With rev-vdW-DF2, we obtain for *SiH3CH3 → *CH3 + *SiH3 on CoSi(100) (Co/Si-terminated, Si precoverage 13.7 nm⁻²) (cell cross-section 1.17 nm^2) a C-Si bond length in the transition state (breaking bond) of 2.28 Å, a TS imaginary mode frequency with a frozen slab (absolute value) of 457 1/cm, a Bader charge on the adsorbate in the transition state (net) of -0.14 e and a change in forward activation energy on including zero-point energy of -0.06 eV.